Simulation summary

| compound | symmetry | case | method | AMSET input longitudinal modulus [GPa] |
|---|---|---|---|---|
| CuBeAuSiTe4 | I-4 | temperature: 600, bands: hse06, carriers: electrons, doping: 19 | strained cells' stresses (r2SCAN+rVV10) | 99 |
| Sr2CuBi | Fm-3m | temperature: 300, carriers: electrons, doping: 19 | strained cells' stresses (r2SCAN+rVV10) | 65 |
| Si2Te3 | C2/m | temperature: 900, bands: hse06, carriers: electrons, doping: 19 | strained cells' stresses (r2SCAN+rVV10) | 21 |
| Ag2MgGeTe4 | I-4 | - | strained cells' stresses (r2SCAN) | 60 |
| SrNiO3 | C2/m | temperature: 600, bands: hse06, carriers: electrons, doping: 19 | strained cells' stresses (r2SCAN+U+rVV10) | 201 |
| Ca3Al2As4 | C2/c | - | strained cells' stresses (r2SCAN) | 100 |
| Cd3Se2S | Cc | - | strained cells' stresses (r2SCAN+rVV10) | 77 |
| Au3TaTe4 | P-43m | temperature: 900, bands: hse06, carriers: electrons, doping: 19 | strained cells' stresses (r2SCAN+rVV10) | 56 |
| CaSn4Te5 | I4/m | temperature: 600, bands: hse06, carriers: holes, doping: 19 | strained cells' stresses (r2SCAN+rVV10) | 83 |
| MgNb2Co3Sb3 | Imm2 | temperature: 600, bands: hse06, carriers: holes, doping: 19 | strained cells' stresses (r2SCAN) | 261 |
| MoO3 | R-3 | temperature: 900, bands: hse06, carriers: electrons, doping: 19 | strained cells' stresses (r2SCAN) | 69 |
| ZrPtSi | F-43m | temperature: 300, bands: hse06, carriers: holes, doping: 19 | strained cells' stresses (r2SCAN) | 259 |
| NaAg3NiPdO6 | R3c | temperature: 600, bands: hse06, carriers: electrons, doping: 19 | strained cells' stresses (r2SCAN) | 182 |
| Ba3AlN3 | P2_1/c | temperature: 900, bands: hse06, carriers: holes, doping: 19 | strained cells' stresses (r2SCAN) | 97 |
| Cd2Si2AsP3 | C2 | - | strained cells' stresses (r2SCAN) | 133 |
| tellurobismuthite (Bi2Te3) | - | temperature: 600, bands: hse06, carriers: holes, doping: 19 | strained cells' stresses (r2SCAN+rVV10) | 54 |
| HgIn2Se4 | P-42m | temperature: 600, bands: hse06, carriers: holes, doping: 19 | strained cells' stresses (r2SCAN+rVV10) | 58 |
| Cu2MgGeTe4 | I-42m | - | strained cells' stresses (r2SCAN+rVV10) | 81 |
| NaCuIn2Te4 | I-4 | temperature: 600, bands: hse06, carriers: holes, doping: 19 | strained cells' stresses (r2SCAN) | 50 |
| Au3InO6 | R-3m | temperature: 900, bands: hse06, carriers: electrons, doping: 19 | strained cells' stresses (r2SCAN) | 63 |
| BiRh3S6 | P-31c | temperature: 900, bands: hse06, carriers: holes, doping: 19 | strained cells' stresses (r2SCAN) | 123 |
| stannite Cu2ZnGeS4 | I-42m | - | strained cells' stresses (r2SCAN) | 133 |
| AgCu2TaTe4 | P-42m | temperature: 600, bands: hse06, carriers: electrons, doping: 19 | strained cells' stresses (r2SCAN) | 52 |
| Cd2SbAs | Pca2_1 | - | strained cells' stresses (r2SCAN+rVV10) | 87 |
| Ge2Si2IBr | P3m1 | temperature: 300, bands: hse06, carriers: electrons, doping: 19 | strained cells' stresses (r2SCAN+rVV10) | 65 |
| CsGaGe28P4 | F-43m | temperature: 300, bands: hse06, carriers: electrons, doping: 19 | strained cells' stresses (r2SCAN+rVV10) | 113 |
| Ba2AuP | Fm-3m | temperature: 600, bands: hse06, carriers: electrons, doping: 19 | strained cells' stresses (r2SCAN) | 72 |
| kesterite-type Cu2ZnSiTe4 | - | temperature: 900, bands: hse06, carriers: holes, doping: 19 | strained cells' stresses (r2SCAN) | 94 |
| gamma′-GaSe | R-3m | temperature: 900, bands: hse06, carriers: holes, doping: 19 | strained cells' stresses (r2SCAN+rVV10) | 58 |
| Li5BaYCdBi2Sb2 | P3m1 | temperature: 600, bands: hse06, carriers: electrons, doping: 19 | strained cells' stresses (r2SCAN) | 70 |
| Mg3CdSb8 | P1 | - | strained cells' stresses (r2SCAN+rVV10) | 55 |
| CaPb4Se5 | P4/nmm | - | strained cells' stresses (r2SCAN+rVV10) | 95 |